Formula	Symmetry	Functional	Mean electron mass [m_e]
TlBr2I	C2/m	rVV10	0.47
Cs4SSe	P4/mmm	PBEsol	0.33
ordered Sc0.25Ga0.25Al0.5N	Cm	PBEsol	0.29
ordered NaBr0.2I0.8	I4/mmm	PBEsol+D3(BJ)	0.28
NaLiZnPbSe4	Pc	r2SCAN	0.29
Al5As4Sb	Imm2	PBEsol	0.32
CsRbK2ZnSb2	R3m	PBEsol+U	0.24
ZnIn2SnP4	I-42m	MGGAC	0.14